First-principles data

vacancy–substitutional complex V_S–Co_W in a freestanding 2H-WS₂ sheet; rev-vdW-DF2 (remark: not checked against measurements); binding energy (positive if they attract) (between neutral defects): 1.86 eV